Within PBEsol, ordered Sn0.5Si0.5HfO4 [Immm] is found to have a lattice constant a of 6.158 Å, a lattice constant b of 6.590 Å, a lattice constant c of 6.592 Å, a density of 7.845 g/cm³ and a mean distance to the nearest neighbour of 1.907 Å.

GeSi2N4 [Pm] ((001)-plane biaxial strain: +0.8%) was studied in PBE, where its lattice constant a equals 7.865 Å, its lattice constant b equals 3.009 Å, its lattice constant c equals 7.791 Å, its density equals 3.848 g/cm³, its mean distance to the nearest neighbour equals 1.767 Å and its shortest distance from Si to its first shell of neighbours equals 1.727 Å.

Within PBE, ordered Ta0.2Nb0.8N [R-3m] (at p = 6 GPa) is found to have a lattice constant a of 3.112 Å, a lattice constant c of 37.91 Å, a density of 9.757 g/cm³, a mean distance to the nearest neighbour of 2.188 Å, a shortest distance from Ta to its first shell of neighbours of 2.175 Å and a longest distance from Ta to its first shell of neighbours of 2.175 Å.

Within PBEsol, MgZn2O3 [P3m1] is found to have a lattice constant a of 3.256 Å, a lattice constant c of 15.50 Å, a density of 4.739 g/cm³, a mean distance to the nearest neighbour of 1.973 Å, a shortest distance from Mg to its first shell of neighbours of 1.963 Å and a longest distance from Mg to its first shell of neighbours of 1.986 Å.